DFT results

According to PET-MAD-S 1.6 (machine-learned potential), K₂Na₂PBr in P4mm has a volume of 30.8 Å³/atom. According to LDA, Sn₃Pb₃C₄Ge₂ in P3m1 has a volume of 20.8 Å³/atom.